{"compound": "ZrScN2", "space_group": "P4/mmm, tetragonal", "system": "Sb_Sc, 1-in-8 replacement", "method": "PET-OMAD-S (machine-learned potential)", "substitution energy [eV]": 7.20}
{"compound": "SrLaAg2Ge2", "space_group": "P-3m1", "system": "neutral Sr vacancy, 24-atom cell", "method": "BEEF-vdW", "DOS near EF (about ±0.4 eV) [states/eV per atom]": 0.733}
{"compound": "WTi8CrC10", "space_group": "C2/m", "system": "neutral Cr-on-Ti antisite (site 3 of 4), 40-atom cell, from the pure elements", "method": "HSE06", "remark": "doubtful: it includes the strain energy of another functional's geometry", "defect formation energy [eV]": 2.93}
{"compound": "AlBAs2", "space_group": "R3m, rhombohedral", "system": "(11-20) surface plane, t_film = 3.7 Å", "method": "r2SCAN+D3(BJ)", "electron affinity [eV]": 4.31}
{"compound": "Al5WNbTi", "space_group": "P4/mmm, tetragonal", "system": "Fe_W, 1-in-4 replacement", "method": "MACE-MPA-0 (machine-learned potential)", "substitution energy [eV]": -0.54}
{"compound": "In4NiPd", "space_group": "Fmmm, orthorhombic", "method": "r²SCAN", "cell parameter a [Å]": 9.003, "b [Å]": 9.059, "unit-cell parameter c [Å]": 11.57}
{"compound": "NiIr4Y5", "space_group": "P4/mmm, tetragonal", "system": "(110) surface plane, t_film = 9.4 Å", "method": "r²SCAN", "average nearest-neighbor distance [Å]": 2.816, "slab thickness between the outermost nuclei [Å]": 7.413, "minimum atomic pair distance r_min [Å]": 2.662}
{"compound": "L21 AlCo2Nb", "system": "Cu_Co, 6.25% Cu-doped", "method": "GAM", "DOS near EF (about ±0.4 eV) [states/eV per atom]": 0.472, "degree of spin polarisation around EF [%]": 16.70, "net magnetic moment of the simulation cell (spin only) [μ_B]": 14.31, "maximum local spin moment [μ_B]": 1.204}
{"compound": "Ba3In5", "space_group": "P63/mmc", "method": "HSE06", "DOS near EF (about ±0.4 eV) [states/eV per atom]": 0.423}
{"compound": "Au8Ir", "space_group": "I4/mmm, tetragonal", "method": "HISS", "DOS near EF (about ±0.4 eV) [states/eV per atom]": 0.372}
{"compound": "Zr3Hf2Se4Te6", "space_group": "Cm, monoclinic", "method": "r2SCAN+D3(BJ)", "DOS near EF (about ±0.4 eV) [states/eV per atom]": 0.204}
{"compound": "Ga4AuPd3Ca2", "space_group": "P-4m2, tetragonal", "system": "neutral Au_Ca, supercell size: 30 atoms", "method": "r2SCAN+SOC", "DOS near EF (about ±0.4 eV) [states/eV per atom]": 0.450}
{"compound": "Pd2Ca3", "space_group": "P4/mbm, tetragonal", "system": "(101) surface plane, t_film = 14.5 Å", "method": "HSE06", "computed bandgap [eV]": 0.00}
{"compound": "AgCuCo6", "space_group": "Pmm2, orthorhombic", "method": "PBEsol+SOC", "DOS near EF (about ±0.4 eV) [states/eV per atom]": 1.100, "maximum local spin moment [μ_B]": 1.768, "maximum absolute local orbital moment [μ_B]": 0.091}
{"compound": "SrMg6La5", "space_group": "C2/m", "method": "r2SCAN+SOC", "DOS near EF (about ±0.4 eV) [states/eV per atom]": 0.997}
{"compound": "Ti3Zr4N7", "space_group": "P-1, triclinic", "system": "neutral Zr_Ti (site 1 of 2), supercell size: 28 atoms", "method": "HSE06", "DOS near EF (about ±0.4 eV) [states/eV per atom]": 0.310}
{"compound": "Co2IrMo", "space_group": "P4/mmm, tetragonal", "method": "r²SCAN", "DOS near EF (about ±0.4 eV) [states/eV per atom]": 0.771, "degree of spin polarisation around EF [%]": 9.04, "maximum local spin moment [μ_B]": 0.900}
{"compound": "Hg10SSeTe8", "space_group": "P1, triclinic", "system": "P_Te (site 7 of 8), 1-in-16 replacement", "method": "TM", "remark": "doubtful: it includes the strain energy of another functional's geometry", "substitution energy [eV]": 0.94}
{"compound": "zircon-type YAsO4", "space_group": "I41/amd", "method": "PBEsol", "highest zone-center phonon frequency of the computed cell [1/cm]": 862.8, "hole eff. mass (directional harmonic avg.) [m₀]": 2.807}
{"compound": "In2Pd4Ti3", "space_group": "P-3m1, trigonal", "method": "HSE06", "computed bandgap [eV]": 0.00}
{"compound": "Pd4Te", "space_group": "Fdd2", "system": "(010) surface, 13.2 Å film", "method": "TM", "DOS near EF (about ±0.2 eV) [states/eV per atom]": 0.663}
{"compound": "MoW4Ta", "space_group": "P2_1/m, monoclinic", "system": "(010) surface plane, t_film = 8.9 Å", "method": "optB88-vdW", "computed bandgap [eV]": 0.00}
{"compound": "Pt2Pd2Ni5", "space_group": "C2/m", "system": "(001) surface, 11.0 Å film", "method": "HSE06", "remark": "doubtful", "WF [eV]": 4.57}
{"compound": "potassium hexafluorouranate(IV)", "space_group": "P-62m, hexagonal", "system": "(10-10) surface plane, t_film = 11.3 Å", "method": "HSE06", "IP [eV]": 5.06}